Computed values

According to PBEsol on HSE06 geometries, F on C's site next to vanadium (V, which isn't a vacancy) on Si's site in 4H-SiC [P63mc] (4H polytype, charge +2, spin 1, on the hexagonal site of C and the quasi-cubic site of Si, about C1 symmetry, nucleus: F with 1 Si at 1.86 Å and 1 V at 2.06 Å, part of the defect, 2.06 Å from the atom with the most spin) (remark: in a test radical the isotropic part was over 25% off the all-electron value) has a Fermi contact hyperfine constant for ¹⁹F of 60.2 MHz and an anisotropic hf coupling A_aniso of ¹⁹F (A∥ = A_iso + 2A_aniso) of -12.1 MHz. According to HSE06, a pair made of an aluminum-on-germanium substitution and a fluorine-on-oxygen substitution in α-quartz germania (charge +1, spin 1/2, about C1 symmetry, nucleus: F with 1 Al at 1.77 Å and 1 Ge at 1.88 Å, part of the defect, 2.87 Å from the atom with the most spin) (remark: HSE06, which gave the structure, may spread the hole too far; in a test radical the isotropic part was over 25% off the all-electron value) has a Fermi contact hyperfine constant for ¹⁹F of -8.54 MHz and an anisotropic hf coupling A_aniso of ¹⁹F (A∥ = A_iso + 2A_aniso) of 1.23 MHz.